DFT results

Ni2Si in Pnma, antisite disorder, long-range order parameter 0.74, where 1 is ordered and 0 random, atoms at rest, averaged over directions by LDA + Kubo-Greenwood on PBEsol geometries (remark: not checked against measurements; a cell changed shape, which a film might not allow) → residual (zero-temperature) resistivity 80.6 μΩ·cm
CoAl in Pm-3m, S trapped at a vacancy of Al, S next to 8 Co and 6 Al by PBEsol on rescaled r²SCAN geometries (remark: not checked against measurements; run without spin, though r2SCAN would give the crystal moments; the small cell strains the interstitial, raising its energy) → Eb of interstitial S to the vacancy (no ZPE, Eb > 0 for attraction) 5.90 eV, Eb(S–vacancy) for interstitial S (positive = bound, incl. r²SCAN ZPE) 5.95 eV
Si2N2O in Cmc21, O on N's site next to a vacancy of Si, charge -2, spin 1/2, about C1 symmetry, nucleus: N with 2 Si at 1.63 to 1.64 Å, 2.93 Å from the atom with the most spin by DD-PBE0 on HSE06 geometries → a_iso(¹⁴N) 18.7 MHz, ¹⁴N dipolar HFCC A_dip (A∥ = A_iso + 2A_dip) 2.58 MHz, ¹⁴N nuclear quadrupole coupling constant -1.20 MHz, spin-up minus spin-down electron count in the atom's Voronoi cell 0.052 electrons
the coincidence interface of tetragonal MoSi2(110) with N-terminated WC-type TaN(0001), matched at 4:9 surface cells, rotated by 0.1°, TaN strained by 2.8% and 2.5% by r²SCAN+rVV10 (remark: the same calculation in r2SCAN missed its lab check; an idealized interface; the parted face is only metastable) → separation energy of the interface, with interfacial atoms staying on their original sides 4.00 J m⁻²
pre-reaction complex of the gas-phase oxidative addition IrCl(CO)3 + NH3 → IrH(NH2)Cl(CO)3, multiplicity = 1 by ωB97X-D3(BJ) → N–H distance (bond broken in the reaction) 1.02 Å, bond order (Mayer) of the N–H bond broken on going from reactants to products 0.96, d(Ir–N) for the bond formed by the reaction 2.37 Å, Mayer bond order (MBO) of the Ir–N bond created during the reaction 0.20, d(Ir–H) for the bond formed by the reaction 2.73 Å, Mayer bond order (MBO) of the Ir–H bond created during the reaction 0.00
bare Ru(0001), reaction HfCl4 → HfCl3* + Cl* at a full inhibitor layer of CF3COOH (bound by CF3COOH → C2O2F3* + ½ H2; 6.3 per nm²), 1.57 nm² cell by r²SCAN+rVV10 (remark: the inhibitors move aside, over an unknown barrier) → Bader charge on the reacting Ru atom in the transition state 0.05 e, Bader charge on the reacting Hf atom in the transition state 2.50 e, Bader charge on the reacting Cl atom in the transition state -0.64 e
W native oxide, modeled as a-WO3 with 4.1 OH/nm², MoO2Cl2 adsorbed on a full inhibitor layer of butanethiol (bound by BuSH + OH* → C4H9S* + H2O; 4.1 per nm²), less one molecule per cell,, 1.46 nm² of surface per supercell by HSE06-D3(BJ)//r²SCAN+rVV10 (remark: not checked against measurements; includes a rearrangement of the surface; one patch of a glass that a learned potential made) → molecular E_ads, negative for exothermic adsorption -1.04 eV
gas-phase reaction GeCl3(NMe2) → GeHCl3 + MeN=CH2 by transition-state theory on ωB97M(2)//PBE0-D3(BJ) (remark: not checked against measurements) → decadic logarithm of k∞ in s⁻¹ at a temperature of 200 °C -21.6, decadic logarithm of k∞ in s⁻¹ at a temperature of 300 °C -15.5, decadic logarithm of k∞ in s⁻¹ at a temperature of 400 °C -11.2
Mo(110) surface with a 1/2 ML (2×1) oxygen overlayer in threefold sites, Hf atom (bonded to 4 Cl, and to 2 O of the surface) of intact adsorbed HfCl4, surface coverage 0.89 nm⁻² by RPBE ΔSCF on r²SCAN+rVV10 geometries (remark: its lab check passed, but had no case like this; its calibration, in a metal, may not carry over; at best metastable, as a reacted form is lower; less sure for a transition metal in a compound) → binding energy Eb of the hafnium 4f7/2 level with respect to the Fermi energy after calibration to one experimental line 16.51 eV
Al(C2H5)F2 dissociation into AlF2 and C2H5 on the Al-terminated (110) surface of γ-TiAl by r²SCAN+rVV10//rev-vdW-DF2 (remark: this method puts whole depositions too far uphill; the slab's lower magnetic state isn't used) → ΔE_rxn (species adsorbed separately) 0.63 eV
gas-phase dissociation SiMe(NH2) → SiMe + NH2 by CCSD(T)//ωB97X-D3(BJ) (remark: not checked against measurements) → BDE at 0 K 4.50 eV
neutral Na atom interacting with a neutral Ag atom in vacuum, spin treatment: unrestricted, state: lowest found by scalar-relativistic r²SCAN → ⟨S**2⟩ at r = 1.1 Å 0.70, ⟨S**2⟩ at r = 1.2 Å 0.33, ⟨S**2⟩ at r = 1.3 Å 0.00, ⟨S**2⟩ at r = 1.4 Å 0.00, ⟨S**2⟩ at r = 1.5 Å 0.00, ⟨S**2⟩ at r = 1.6 Å 0.00
TiSi in Pnma, Ti-rich by 0.2 at.% by PBEsol + transition-state theory with r²SCAN vibrations (remark: the same calculation in r2SCAN missed its lab check on diffusion in compounds; leaves out a mechanism that could be faster; a lower path may exist) → local Arrhenius slope −kB ∂ln D/∂(1/T) at 300 °C for net-transport, non-tracer D of whole formula units along b 1.35 eV, lg(D∥b/(cm²/s)) for net, non-tracer transport of complete formula units, T = 100 °C -24.0, lg(D∥b/(cm²/s)) for net, non-tracer transport of complete formula units, T = 300 °C -17.5, lg(D∥b/(cm²/s)) for net, non-tracer transport of complete formula units, T = 400 °C -15.8
aqueous conversion of [Cu(C2O4)2]³⁻ (distorted T-shaped, singlet, ligand bound by 3 carboxyl O) to [Cu(C2O4)2]³⁻ (tetrahedral, singlet, ligand bound by 4 carboxyl O), ligand, in any protonation state: oxalate by PBE0-D3(BJ)/SMD//B3LYP-D4 with no outer waters (remark: not checked against measurements) → standard-state Gibbs free energy change (25 °C) 2.2 kJ/mol
Nb in place of one Si atom in the top plane of the Ni/Si-terminated NiSi(111) surface, axes b < a < c by r²SCAN+rVV10 on rescaled rev-vdW-DF2 geometries (remark: the same calculation in rev-vdW-DF2 missed its lab check on pure metals) → formation energy of substitutional Nb on the Si site (referenced to the elemental solids) 1.18 eV, segregation energy ΔE_seg referenced to a like site 4.9 Å beneath the surface (negative values favour this site) -0.48 eV
dissociative (e,2e) ionization of gas-phase Re(NH2) to NH2⁺ and neutral Re by CCSD(T)//ωB97X-D3(BJ) (remark: not checked against measurements) → thermodynamic threshold energy at 0 K 13.62 eV
the gas-phase dissociation AlMe2(SiH3)⁺ → AlMe2 + SiH3⁺ by ωB97M-V//ωB97X-D3(BJ) (remark: not checked against measurements) → dissociation energy (T = 0 K) 2.70 eV
BBB* → B2* + B* step on ruthenium/silicon-terminated CsCl-type RuSi(110) by harmonic transition-state theory on optB88-vdW//rev-vdW-DF2 (remark: the same calculation in rev-vdW-DF2 missed its lab check on barriers; the surface itself rearranges; the saddle has no imaginary mode on a rigid slab) → log10 of the rate constant of the forward reaction in s⁻¹ at 200 °C -0.3, log10 of the rate constant of the forward reaction in s⁻¹ at 300 °C 2.1, log10 of the rate constant of the forward reaction in s⁻¹ at 400 °C 3.8
gaseous SnF⁻, triplet, anion of: tin monofluoride by ωB97X-D3(BJ) → net Hirshfeld charge on the Sn atom -0.57 e, net Hirshfeld charge on the F atom -0.43 e, Hirshfeld spin population on the Sn atom 1.92, Hirshfeld spin population on the F atom 0.08
Ta in Im-3m, free-standing 0.49 nm diameter [111] nanowire, 3 atoms per repeat by r2SCAN meta-GGA (remark: magnetic here, unlike the bulk, perhaps spuriously; functionals differ widely on its moments; another spin state competes) → maximum atomic magnetic moment 0.24 μB, min. on-site moment μ_min (negative if antiparallel to μ_max) 0.04 μB, summed site magnetic moments Σm_i per 3-atom cell 0.32 μB
monoclinic HfO2, C–F complex (CO–FO), charge +2, at a 3-fold site of O, C1 symmetry, local vibrational mode: the only one, mainly a stretch of O-C by HSE06 at r²SCAN's lattice (remark: its lab check passed, but had no case like this) → ω_harm 949 cm-1
decomposition of TiF3* to TiF2* + F* over silicon-terminated C54 TiSi2(111) with additional preadsorbed silicon (8.8 atoms/nm²), slab area 1.36 × 10⁻¹⁴ cm² per cell by harmonic transition-state theory on r²SCAN+rVV10//rev-vdW-DF2 (remark: the same calculation in rev-vdW-DF2 missed its lab check on clean surfaces' barriers) → log10 of the rate constant of the forward reaction in s⁻¹ at 200 °C 6.8, log10 of the rate constant of the forward reaction in s⁻¹ at 300 °C 7.7, log10 of the rate constant of the forward reaction in s⁻¹ at 400 °C 8.3, log10 of the site-normalized backward rate constant in s⁻¹ at unit coverages, 300 °C 6.3
gas-phase reaction cyclo[C(CH2CH3)CH2CH2CH2CH] → cyclo[C(CH2)CH2CH2CH2CH] + CH3 by CCSD(T)//PBE0-D3(BJ) → reaction enthalpy at 298 K 312.4 kJ/mol
vinyltrimethylsilane adsorbed on bare Cu(111), not dissociated, surface concentration 1.14E14 cm-2 by rev-vdW-DF2 → shortest C(adsorbate)-Cu(surface) bond length 2.21 Å